Ni(dmap)2 adsorbed on Ni(111), dmap: 1-dimethylamino-2-propoxide
functional: rev-vdW-DF2
remark: this method missed its lab check on binding energies
adsorption Gibbs free energy ΔG<sub>ads</sub>(T, p) at T = 200 °C and p = 10 Pa, harmonic approximation: -0.91 eV
adsorption Gibbs free energy ΔG<sub>ads</sub>(T, p) at T = 300 °C and p = 10 Pa, harmonic approximation: -0.63 eV
adsorption Gibbs free energy ΔG<sub>ads</sub>(T, p) at T = 400 °C and p = 10 Pa, harmonic approximation: -0.34 eV

WBr₅ on W(110)
functional: RPBE//rev-vdW-DF2
remark: the same calculation in rev-vdW-DF2 missed its lab check on binding energies; some starts fell apart, so it may be short-lived
adsorption Gibbs free energy ΔG<sub>ads</sub>(T, p) at T = 200 °C and p = 10 Pa, harmonic approximation: -2.45 eV
adsorption Gibbs free energy ΔG<sub>ads</sub>(T, p) at T = 300 °C and p = 10 Pa, harmonic approximation: -2.16 eV
adsorption Gibbs free energy ΔG<sub>ads</sub>(T, p) at T = 400 °C and p = 10 Pa, harmonic approximation: -1.87 eV

Si-terminated hexagonal MoSi<sub>2</sub>(10-11) with adsorbed CH<sub>3</sub>C(CH<sub>3</sub>)NH
functional: r2SCAN+rVV10//rev-vdW-DF2
remark: the same calculation in rev-vdW-DF2 missed its lab check on binding energies
adsorption Gibbs free energy ΔG<sub>ads</sub>(T, p) at T = 200 °C and p = 10 Pa, harmonic approximation: -0.64 eV
adsorption Gibbs free energy ΔG<sub>ads</sub>(T, p) at T = 300 °C and p = 10 Pa, harmonic approximation: -0.34 eV
adsorption Gibbs free energy ΔG<sub>ads</sub>(T, p) at T = 400 °C and p = 10 Pa, harmonic approximation: -0.04 eV

SiH<sub>3</sub>N(C(CH<sub>3</sub>)(NCH(CH<sub>3</sub>)<sub>2</sub>))(CH(CH<sub>3</sub>)<sub>2</sub>) on the silicon-terminated face of (111)-oriented CoSi<sub>2</sub>
functional: optB88-vdW//rev-vdW-DF2
remark: the same calculation in rev-vdW-DF2 missed its lab check on binding energies
adsorption Gibbs free energy ΔG<sub>ads</sub>(T, p) at T = 200 °C and p = 10 Pa, harmonic approximation: 0.41 eV
adsorption Gibbs free energy ΔG<sub>ads</sub>(T, p) at T = 300 °C and p = 10 Pa, harmonic approximation: 0.72 eV
adsorption Gibbs free energy ΔG<sub>ads</sub>(T, p) at T = 400 °C and p = 10 Pa, harmonic approximation: 1.02 eV

HEtCp molecule adsorbed on the (211) surface of iridium, EtCpH: 1-ethylcyclopentadiene
functional: r2SCAN+rVV10//rev-vdW-DF2
remark: the same calculation in rev-vdW-DF2 missed its lab check on binding energies
adsorption Gibbs free energy ΔG<sub>ads</sub>(T, p) at T = 200 °C and p = 10 Pa, harmonic approximation: -2.49 eV
adsorption Gibbs free energy ΔG<sub>ads</sub>(T, p) at T = 300 °C and p = 10 Pa, harmonic approximation: -2.19 eV
adsorption Gibbs free energy ΔG<sub>ads</sub>(T, p) at T = 400 °C and p = 10 Pa, harmonic approximation: -1.89 eV

Al centre with 3 CH<sub>3</sub>CH(CH<sub>2</sub>)CH<sub>3</sub> groups adsorbed at the Al/Rh-terminated (110) face of RhAl
functional: rev-vdW-DF2
remark: this method missed its lab check on binding energies; some starts fell apart, so it may be short-lived
adsorption Gibbs free energy ΔG<sub>ads</sub>(T, p) at T = 200 °C and p = 10 Pa, harmonic approximation: -0.31 eV
adsorption Gibbs free energy ΔG<sub>ads</sub>(T, p) at T = 300 °C and p = 10 Pa, harmonic approximation: 0.00 eV
adsorption Gibbs free energy ΔG<sub>ads</sub>(T, p) at T = 400 °C and p = 10 Pa, harmonic approximation: 0.31 eV

SiBr<sub>2</sub> on the Si-terminated (110) surface of Mo<sub>5</sub>Si<sub>3</sub>
functional: r2SCAN+rVV10//rev-vdW-DF2
remark: the same calculation in rev-vdW-DF2 missed its lab check on binding energies
adsorption Gibbs free energy ΔG<sub>ads</sub>(T, p) at T = 200 °C and p = 10 Pa, harmonic approximation: -1.62 eV
adsorption Gibbs free energy ΔG<sub>ads</sub>(T, p) at T = 300 °C and p = 10 Pa, harmonic approximation: -1.35 eV
adsorption Gibbs free energy ΔG<sub>ads</sub>(T, p) at T = 400 °C and p = 10 Pa, harmonic approximation: -1.09 eV

AlF adsorbed on Al-terminated Al3Ti(110)
functional: rev-vdW-DF2
remark: this method missed its lab check on binding energies
adsorption Gibbs free energy ΔG<sub>ads</sub>(T, p) at T = 200 °C and p = 10 Pa, harmonic approximation: -0.72 eV
adsorption Gibbs free energy ΔG<sub>ads</sub>(T, p) at T = 300 °C and p = 10 Pa, harmonic approximation: -0.50 eV
adsorption Gibbs free energy ΔG<sub>ads</sub>(T, p) at T = 400 °C and p = 10 Pa, harmonic approximation: -0.28 eV

Co/Si-terminated CoSi(100) with adsorbed CH<sub>4</sub>
functional: optB88-vdW//rev-vdW-DF2
remark: the same calculation in rev-vdW-DF2 missed its lab check on binding energies
adsorption Gibbs free energy ΔG<sub>ads</sub>(T, p) at T = 200 °C and p = 10 Pa, harmonic approximation: 0.66 eV
adsorption Gibbs free energy ΔG<sub>ads</sub>(T, p) at T = 300 °C and p = 10 Pa, harmonic approximation: 0.84 eV
adsorption Gibbs free energy ΔG<sub>ads</sub>(T, p) at T = 400 °C and p = 10 Pa, harmonic approximation: 1.01 eV

Al/Ir-terminated IrAl(110) with adsorbed NH<sub>3</sub>
functional: RPBE//rev-vdW-DF2
remark: the same calculation in rev-vdW-DF2 missed its lab check on binding energies
adsorption Gibbs free energy ΔG<sub>ads</sub>(T, p) at T = 200 °C and p = 10 Pa, harmonic approximation: 0.66 eV
adsorption Gibbs free energy ΔG<sub>ads</sub>(T, p) at T = 300 °C and p = 10 Pa, harmonic approximation: 0.88 eV
adsorption Gibbs free energy ΔG<sub>ads</sub>(T, p) at T = 400 °C and p = 10 Pa, harmonic approximation: 1.10 eV

BH<sub>3</sub> on Ru(10-11)
functional: r2SCAN+rVV10//rev-vdW-DF2
remark: the same calculation in rev-vdW-DF2 missed its lab check on binding energies
adsorption Gibbs free energy ΔG<sub>ads</sub>(T, p) at T = 200 °C and p = 10 Pa, harmonic approximation: -2.13 eV
adsorption Gibbs free energy ΔG<sub>ads</sub>(T, p) at T = 300 °C and p = 10 Pa, harmonic approximation: -1.89 eV
adsorption Gibbs free energy ΔG<sub>ads</sub>(T, p) at T = 400 °C and p = 10 Pa, harmonic approximation: -1.64 eV

CH<sub>2</sub>CO on Mo(111)
functional: r2SCAN+rVV10//rev-vdW-DF2
remark: the same calculation in rev-vdW-DF2 missed its lab check on binding energies
adsorption Gibbs free energy ΔG<sub>ads</sub>(T, p) at T = 200 °C and p = 10 Pa, harmonic approximation: -1.59 eV
adsorption Gibbs free energy ΔG<sub>ads</sub>(T, p) at T = 300 °C and p = 10 Pa, harmonic approximation: -1.33 eV
adsorption Gibbs free energy ΔG<sub>ads</sub>(T, p) at T = 400 °C and p = 10 Pa, harmonic approximation: -1.06 eV

SiBr<sub>2</sub> adsorbate on (021)-oriented C49 TiSi<sub>2</sub> terminated by its Si plane (lattice constants a < c < b)
functional: RPBE//rev-vdW-DF2
remark: the same calculation in rev-vdW-DF2 missed its lab check on binding energies; some starts fell apart, so it may be short-lived
adsorption Gibbs free energy ΔG<sub>ads</sub>(T, p) at T = 200 °C and p = 10 Pa, harmonic approximation: -0.12 eV
adsorption Gibbs free energy ΔG<sub>ads</sub>(T, p) at T = 300 °C and p = 10 Pa, harmonic approximation: 0.15 eV
adsorption Gibbs free energy ΔG<sub>ads</sub>(T, p) at T = 400 °C and p = 10 Pa, harmonic approximation: 0.41 eV

RhCl(PF₃)₂ adsorbed on Si-terminated MnP-type RhSi(011) (axes b < a < c)
functional: r2SCAN+rVV10//rev-vdW-DF2
remark: the same calculation in rev-vdW-DF2 missed its lab check on binding energies
adsorption Gibbs free energy ΔG<sub>ads</sub>(T, p) at T = 200 °C and p = 10 Pa, harmonic approximation: -2.72 eV
adsorption Gibbs free energy ΔG<sub>ads</sub>(T, p) at T = 300 °C and p = 10 Pa, harmonic approximation: -2.43 eV
adsorption Gibbs free energy ΔG<sub>ads</sub>(T, p) at T = 400 °C and p = 10 Pa, harmonic approximation: -2.16 eV

CH3I adsorbed on Mo/N-terminated β-Mo2N(001)
functional: RPBE//rev-vdW-DF2
remark: the same calculation in rev-vdW-DF2 missed its lab check on binding energies
adsorption Gibbs free energy ΔG<sub>ads</sub>(T, p) at T = 200 °C and p = 10 Pa, harmonic approximation: 0.72 eV
adsorption Gibbs free energy ΔG<sub>ads</sub>(T, p) at T = 300 °C and p = 10 Pa, harmonic approximation: 0.93 eV
adsorption Gibbs free energy ΔG<sub>ads</sub>(T, p) at T = 400 °C and p = 10 Pa, harmonic approximation: 1.15 eV

Hdmap adsorbed on Ni/Si-terminated NiSi(010) (axes b < a < c), Hdmap: 1-dimethylamino-2-propanol
functional: optB88-vdW//rev-vdW-DF2
remark: the same calculation in rev-vdW-DF2 missed its lab check on binding energies
adsorption Gibbs free energy ΔG<sub>ads</sub>(T, p) at T = 200 °C and p = 10 Pa, harmonic approximation: 0.03 eV
adsorption Gibbs free energy ΔG<sub>ads</sub>(T, p) at T = 300 °C and p = 10 Pa, harmonic approximation: 0.32 eV
adsorption Gibbs free energy ΔG<sub>ads</sub>(T, p) at T = 400 °C and p = 10 Pa, harmonic approximation: 0.62 eV